r2SCAN+rVV10 gives a free-standing (110) film of 8 cation layers cut from polar orthorhombic (Pca21) Hf0.5Zr0.5O2 (polar axis c, Hf and Zr in alternate planes, at +3% biaxial strain, bare) (remark: not checked against measurements) a surface energy per unit area (mean of both faces, relative to the equally strained crystal) of 1.80 J/m2, a total energy minus that of the strain-free bulk P21/c structure of 664.8 meV per cation, a bulk energy difference ΔE (equally strained parent crystal minus unstrained monoclinic P21/c) of 116.9 meV per cation and an unsigned vacuum potential jump ΔV_vac between opposite faces of 0.00 eV.
one-shot HSE06 on r2SCAN+rVV10 orbitals and geometries gives a freestanding HfO2 membrane with (010) faces and 6 cation layers, derived from the antipolar orthorhombic Pbca polymorph (indexed on a 10.0 × 5.2 × 5.0 Å cell, at -1.5% biaxial strain, bare) (remark: not checked against measurements) a surface energy per unit area (mean of both faces, relative to the equally strained crystal) of 1.86 J/m2, a total energy minus that of the strain-free bulk P21/c structure of 554.2 meV per cation and a bulk energy difference ΔE (equally strained parent crystal minus unstrained monoclinic P21/c) of 82.1 meV per cation.
r2SCAN+rVV10 gives a free-standing (101) film of 8 cation layers cut from polar orthorhombic (Pca21) ZrO2 (polar axis c, with 2 H2O taken up on each face and 1 × (H⁺ taken off on the positive face and H⁺ added on the negative face) per 37 Å² cell) (remark: not checked against measurements) a surface energy per unit area (mean of both faces, relative to the crystal and free H2O at 0 K) of 0.34 J/m2, an E − E_ref (ref.: bulk monoclinic P21/c with isolated H2O at 0 K) of 132.2 meV per cation, an E(parent bulk) − E(monoclinic P21/c bulk) of 34.8 meV per cation and a ΔE per cell for H2O uptake by the bare film (ΔE < 0 is favorable) of -8.361 eV.